Simulation summary

Q: What does PBE give for HoAu3 (space group I4/mmm)?
A: The shear modulus is 23.2 GPa and the E is 65 GPa.

Task: estimate the r2SCAN result for Zn2SrGe2 (space group #164).
Answer: shear modulus 15 GPa and E 42 GPa

Q: What does r2SCAN give for CdAu7 (space group #187)?
A: The shear modulus is 20 GPa and the E is 57 GPa.

Q: What does r2SCAN+rVV10 give for AgKO2 (space group #63)?
A: The shear modulus is 17 GPa and the E is 44 GPa.

Task: estimate the PBE result for V5S4 (space group #87).
Answer: shear modulus 82.2 GPa and E 205 GPa

Q: What does r2SCAN give for In2Au5Pt (space group #25)?
A: The shear modulus is 21 GPa and the E is 60 GPa.

Task: estimate the r2SCAN result for V2CH (space group Pbcn).
Answer: shear modulus 163 GPa and E 408 GPa

Task: estimate the r2SCAN result for Zn4Cu2IrRu (space group #38).
Answer: shear modulus 55 GPa and E 149 GPa

Task: estimate the r2SCAN+rVV10 result for RbNbB2O6 (space group Pmn21).
Answer: shear modulus 29 GPa and E 73 GPa

Q: What does r2SCAN+rVV10 give for CuKS (space group #62)?
A: The shear modulus is 4 GPa and the E is 13 GPa.

Task: estimate the r2SCAN+rVV10 result for PaPb2O4Cl (space group #123).
Answer: shear modulus 40 GPa and E 105 GPa

Q: What does r2SCAN give for Co2ScC2 (space group #139)?
A: The shear modulus is 100 GPa and the E is 268 GPa.

Task: estimate the r2SCAN+rVV10 result for NaOH (space group Pnma).
Answer: shear modulus 20 GPa and E 51 GPa

Task: estimate the r2SCAN result for NiTaB (space group #63).
Answer: shear modulus 165 GPa and E 411 GPa

Q: What does r2SCAN give for Ni2GdSi2 (space group #139)?
A: The shear modulus is 76 GPa and the E is 194 GPa.

Q: What does r2SCAN give for Be3CuRu2 (space group #164) (spin-unpolarized)?
A: The shear modulus is 92 GPa and the E is 242 GPa.

Task: estimate the r2SCAN+rVV10 result for SrYAuTe3 (space group Cmcm).
Answer: shear modulus 13 GPa and E 37 GPa

Q: What does r2SCAN give for Be3Tc2B (space group #194)?
A: The shear modulus is 161 GPa and the E is 399 GPa.

Q: What does r2SCAN+rVV10 give for TlBiPo2 (space group R-3m)?
A: The shear modulus is 19 GPa and the E is 48 GPa.

Task: estimate the r2SCAN result for TaRuP (space group Pnma) (no spin).
Answer: shear modulus 126 GPa and E 330 GPa

Task: estimate the r2SCAN result for Zn2CuPt2Pd (space group #123).
Answer: shear modulus 39 GPa and E 109 GPa

Q: What does r2SCAN give for Mg3Au (space group P63/mmc)?
A: The shear modulus is 33 GPa and the E is 85 GPa.

Q: What does r2SCAN give for LaNaGe (space group #189)?
A: The shear modulus is 31 GPa and the E is 75 GPa.

Q: What does r2SCAN give for ZrGdF7 (space group #4)?
A: The shear modulus is 30 GPa and the E is 74 GPa.

Task: estimate the r2SCAN result for PtCaSi (space group #198).
Answer: shear modulus 23 GPa and E 64 GPa

Q: What does r2SCAN+rVV10 give for Ga2HgO4 (space group #227)?
A: The shear modulus is 49 GPa and the E is 134 GPa.

Q: What does r2SCAN give for BaInPbH (space group P3m1)?
A: The shear modulus is 25 GPa and the E is 59 GPa.

Task: estimate the r2SCAN+rVV10 result for MoGd2O6 (space group #68).
Answer: shear modulus 51 GPa and E 134 GPa

Task: estimate the r2SCAN result for Sc2NbB6 (space group P6/mmm).
Answer: shear modulus 238 GPa and E 532 GPa

Q: What does r2SCAN give for LaAu2ZnGe (space group I4mm)?
A: The shear modulus is 31.5 GPa and the E is 85 GPa.

Q: What does PBE give for LiMgN (space group Pnma)?
A: The shear modulus is 77 GPa and the E is 183 GPa.

Q: What does r2SCAN give for TiCrB (space group P-62m)?
A: The shear modulus is 163 GPa and the E is 383 GPa.